r2SCAN gives the 193Ir Mössbauer spectrum of SrRhIrP2 (I-4m2) a QS(Ir) of 0.26 mm/s, an electric field gradient (EFG) V$_{zz}$ at iridium nuclei of 1.68 ×10²¹ V/m² and an EFG asymmetry parameter η at the Ir site of 0.00.
r2SCAN predicts that Au2GeBi (Pmmn) has an electric field gradient (EFG) V$_{zz}$ at gold nuclei of -13.9 ×10²¹ V/m², an EFG asymmetry parameter η at the Au site of 0.38, an abs(C$_Q$) for Au of 183 MHz and an Au NQR frequency ν$_{NQR}$ (highest line) of 93.9 MHz.
r2SCAN+rVV10 predicts that P63mc MoN(10-10) on I-42m Cu2ZnGeSe4(001) (remark: this method failed a lab check: work of separation) has an ideal work of separation of 0.77 J m-2.
r2SCAN + SOC predicts that LaCrAl$_4$ (Pmma, no. 51) has a m$_{orb}$(La) for M ∥ b of -0.006 μB, a m$_{orb}$(Cr) for M ∥ b of -0.015 μB, a local orbital moment on La for spin quantisation along the a axis of -0.002 μB and a local orbital moment on Cr for spin quantisation along the a axis of -0.012 μB.